Calculated properties

Crystal  System  Theory  Remark  Anisotropic ¹⁹⁵Pt hyperfine coupling constant b (A∥ = a + 2b) [MHz]
Si  complex formed by an aluminum substitutional and a platinum substitutional, charge 0, spin 1/2, about C1 symmetry, nucleus: Pt with 3 Si at 2.34 to 2.35 Å and 1 Al at 2.44 Å, part of the defect, 2.35 Å from the atom with the most spin  r²SCAN on HSE06 geometries  transition-metal guests' couplings missed their lab check; the orbital term is left out, and may be large; in a test radical the isotropic part was over 25% off the all-electron value  244
β-Si3N4  platinum interstitial, charge +1, spin 1/2, about Ci symmetry, nucleus: Pt with 6 N at 2.40 to 2.67 Å, part of the defect and with the most spin  DD-PBE0 on HSE06 geometries  transition-metal guests' couplings missed their lab check; the orbital term is left out, and may be large  -275